Crystal & Symmetry & Theory & Result \\
\hline
LaGaC & C2/m, No. 12 & DFT (r2SCAN) & formation energy -0.57 eV per atom \\
Fe2Rh & Cmmm, No. 65 & DFT (r2SCAN) & Fe 3d PDOS per atom integrated over occupied states 6.6; occupied Fe 3d band center relative to the Fermi level -3.14 eV; Rh 4d PDOS per atom integrated over occupied states 8.4; occupied Rh 4d band center relative to the Fermi level -3.17 eV \\
SrCa2Zn2Ga2 & R-3m, No. 166 & DFT (r2SCAN) & Ca quadrupolar coupling constant C_Q (absolute value) 2.07 MHz; highest ν_NQR(Ca) 0.444 MHz; electric field gradient V_zz at Zn 9.08 ×10²¹ V/m²; η_Q(Zn) 0.00; Zn quadrupolar coupling constant C_Q (absolute value) 26.8 MHz; highest ν_NQR(Zn) 8.04 MHz \\
matlockite-type EuBrF & - & DFT (r2SCAN) & F 2p PDOS per atom integrated over occupied states 5.5; occupied F 2p band center relative to the valence band maximum -7.43 eV \\